Simulation summary

free film of body-centred tetragonal (P42/mnm) ZnO, bare, surface-energy model (bulk + surface energies only) | r2SCAN on r2SCAN+rVV10 geometries (remark: the same calculation in r2SCAN+rVV10 missed its lab check; rough under about 2 nm) | thickness below which it is more stable than the wurtzite (P63mc) phase (at that phase's density): 1.6 nm